Calculated properties

Task: estimate the HSE06@PBE result for the (010) surface of SnSi₅ in Imm2 (H-terminated 5.9 Å slab).
Answer: ionization potential 4.69 eV

Task: estimate the HSE06@PBE result for the (110) surface of chalcopyrite magnesium germanium phosphide (6.2-Å-thick slab).
Answer: ionization potential 5.77 eV

Q: What does LDA give for a 2D sheet of BN (boron nitride) in P6̄m2 (N = 4 layers) (remark: doubtful)?
A: The ionization potential is 6.14 eV.

Q: What does PBE give for the (110) surface of HfSiO₄ (hafnium silicate) in I4₁/amd (11.7-Å-thick slab)?
A: The ionization potential is 7.87 eV.

Task: estimate the vdW-DF-cx result for the (101̄0) surface of wurtzite indium arsenide (14.9-Å-thick slab).
Answer: ionization potential 4.92 eV
Experimentally, InAs (F-43m) has an ionisation energy of 5.31 eV (photothreshold).

Task: estimate the PBE result for the (110) surface of beta-gallium nitride (11.3-Å-thick slab).
Answer: ionization potential 5.74 eV
As measured, GaN (P63mc) has an ionisation energy of 7.5 eV (p-type; sum of electron affinity and band gap).

Task: estimate the PBEsol result for the (11-20) surface of Pb5S2Se2Te in R-3m (4.3 Å film).
Answer: ionization potential 4.75 eV

Task: estimate the PBE result for a 2D sheet of Hf₂ZrS₆ in P3̄1m (N = 2 layers).
Answer: ionization potential 6.34 eV

Task: estimate the HSEsol result for the (001) surface of Mg₄Sb₂O in I4/mmm (21.6-Å-thick slab).
Answer: ionization potential 4.62 eV

Task: estimate the BLYP result for the (010) surface of SnSi₂ in Imm2 (H-terminated 18.4 Å slab).
Answer: ionization potential 4.31 eV

Task: estimate the rSCAN result for a 2D sheet of PbBrI in R3m (number of layers: 1) (remark: doubtful).
Answer: ionization potential 6.86 eV

Q: What does PBE+D3(BJ) give for a sheet of BiSb3SeTe5 in Cm (2 layers) (remark: doubtful)?
A: The ionization potential is 4.63 eV.

Q: What does PBE give for the (11-20) surface of MgZnSe2 in P3m1 (4.1 Å film)?
A: The ionization potential is 6.22 eV.

Q: What does PBE0@PBE give for the (110) surface of 3C-silicon carbide in F4̄3m (H-terminated 6.2 Å slab)?
A: The ionization potential is 6.13 eV.

Task: estimate the PBE result for the (112̄0) surface of GaAlNP in R3m (5.3-Å-thick slab).
Answer: ionization potential 5.27 eV

Task: estimate the PBE+D4 result for the (100) surface of theta-aluminum oxide (5.8-Å-thick slab).
Answer: ionization potential 6.97 eV

Task: estimate the PBE+D3 result for a sheet of Al2TeSe (remark: doubtful).
Answer: ionization potential 5.42 eV

Q: What does HSE06 give for the (100) surface of Ga2Al3Sb5 in Imm2 (4.4 Å film)?
A: The ionization potential is 5.48 eV.

Task: estimate the PBE result for the (010) surface of Mg2STe in Cm (8.7 Å film).
Answer: ionization potential 5.67 eV

Task: estimate the HSE06 result for the (010) surface of CdSb (cadmium antimonide) in Pbca (4.1-Å-thick slab).
Answer: ionization potential 4.87 eV

Q: What does PBE give for a 2D sheet of GeSSe (remark: doubtful)?
A: The ionization potential is 6.06 eV.

Task: estimate the PBE result for a (110) slab of KCl (potassium chloride) (thickness of about 9 Å, with substitution of the outermost K by Cs).
Answer: ionization potential 4.97 eV

Task: estimate the PBE+D3(BJ) result for a (100) slab of In₂NP (about 8 Å thick, orientation given in the ordered crystal's axes, with antimony in place of the outermost phosphorus).
Answer: ionization potential 5.02 eV

Task: estimate the PBE result for the (100) surface of InGa₂PAs₂ in I4̄m2 (4.0-Å-thick slab).
Answer: ionization potential 5.01 eV